Computed values

r2SCAN predicts that the point defect Li(W) in hP12-tungsten diboride (1 out of 16) has an average DOS within approximately ±0.4 eV of the Fermi level of 0.249 states/eV per atom. MACE-MPA-0 (machine-learned potential) predicts that the point defect Ge(Al) (site 2 of 2) in Ga4Al4PAs7 (space group R3) (1 out of 8) has an energy of substitution of 0.65 eV. HSE06 gives the (001) BaIr4Ge6 surface (space group I-42m) (d_slab = 4.5 Å) a work function φ of 4.83 eV. LDA+U predicts that the point defect Cd(In) in InGaSeTe (space group P6_3mc) (1 out of 8) (remark: doubtful) has a total spin moment m_s of the cell of 0.377 μB and a largest local spin magnetic moment μ_spin of 0.020 μB. AM05 gives the point defect Au(Pt) (11-fold site) in diplatinum silicide (Pt2Si) (space group P31m) (1 out of 18) (remark: doubtful: it includes the strain energy of another functional's geometry) an energy of substitution of 0.56 eV. PBEsol predicts that a (11-20) film of ScInAl (about 14 Å thick, with Ga for the outermost Al) has an average DOS within approximately ±0.2 eV of the Fermi level of 0.518 states/eV per atom. r2SCAN predicts that the (100) surface of La3Cu (space group Pnma) (3.5 Å film) has an average DOS within approximately ±0.2 eV of the Fermi level of 1.877 states/eV per atom. PET-MAD-S 1.6 (machine-learned potential) gives Nb4Ru8LiIn3 (space group Pm-3m) an incompressibility of 199 GPa. r2SCAN+SOC gives the (110) Mg3Zn2Sn surface (space group P4/mmm) (d_slab = 9.4 Å) (remark: doubtful: it includes the strain energy of another functional's geometry) a surface formation energy of 0.65 J/m². r2SCAN predicts that the (010) Ti4Fe2As3 surface (space group Amm2) (d_slab = 16.6 Å) (remark: doubtful) has a net spin moment of 0.43 μB per atom. r2SCAN+rVV10 predicts that Pd substituting for Pt in Ir3Pt (space group P4/mmm) (1 in 8) has an energy of substitution of 0.11 eV. TPSS predicts that the point defect Mg(Ca) in CaScS2 (space group R-3m) (1 out of 7) has an average DOS within approximately ±0.4 eV of the Fermi level of 0.418 states/eV per atom. PBEsol+DMFT gives the (100) surface of MnAuAg (space group I4mm) (8.3 Å film) a maximum long-time d-shell magnetic moment in the paramagnetic phase of 3.964 μB and a largest instantaneous d-shell magnetic moment of 4.013 μB. PBEsol predicts that a neutral Al vacancy (site 2 of 3) in Ba7Al10 (space group R-3m) (34-atom cell) has an average DOS within approximately ±0.4 eV of the Fermi level of 0.580 states/eV per atom. HISS gives the (11-20) CsCrSe2 surface (space group R-3m) (d_slab = 5.8 Å) a largest local spin magnetic moment μ_spin of 3.501 μB. As measured, BaSiF6 (R-3m) has a formation enthalpy of -2952 kJ/mol. LDA gives BaSiF6 (space group Fm-3m) (remark: doubtful: it includes the strain energy of another functional's geometry) an E_form of -3.72 eV/atom. HISS gives Ga substituting for In in AuInSn (space group F-43m) (1 in 8) (remark: doubtful) an average DOS within approximately ±0.4 eV of the Fermi level of 0.234 states/eV per atom. DD-RSH-CAM predicts that the point defect V(K)[0] in K2CdN12 (space group C2/m) (cell size N_atoms = 45) has a computed widest gap in the density of states around E_F of 4.492 eV and a largest local spin magnetic moment μ_spin of 0.159 μB. PBEsol gives the point defect Ag(Pd) (next to 4 Hf and 8 Pd) in HfPd6Al (space group P4/mmm) (1 out of 24) an energy of substitution of 0.72 eV. LDA predicts that the point defect V(Sr)[0] (site 2 of 2) in BaSr3S4 (space group P4/mmm) (vs. pure elements, 32 atoms/cell) (remark: doubtful: it includes the strain energy of another functional's geometry) has an E_f of 7.53 eV. r2SCAN+rVV10 predicts that the point defect Ag(Co)[0] (next to 4 Ag, 6 Co and 2 Ni) in Co4Ni3Ag (space group P2/m) (vs. pure elements, 32 atoms/cell) has an E_f of 0.86 eV. N12 predicts that the (110) MnFe2PtNi2 surface (space group P4mm) (d_slab = 7.4 Å) (remark: not the ground state) has an average DOS within approximately ±0.2 eV of the Fermi level of 0.958 states/eV per atom, a spin polarization near E_F of -58.13 % and a largest local spin magnetic moment μ_spin of 3.859 μB. PBEsol predicts that NaLa2NbO6 (space group R3) has a unit-cell parameter a of 5.825 Å and a lattice constant c of 14.32 Å. PBEsol predicts that the (110) HfTaW2Si2 surface (space group Fmm2) (d_slab = 4.4 Å) has a surface formation energy of 2.37 J/m².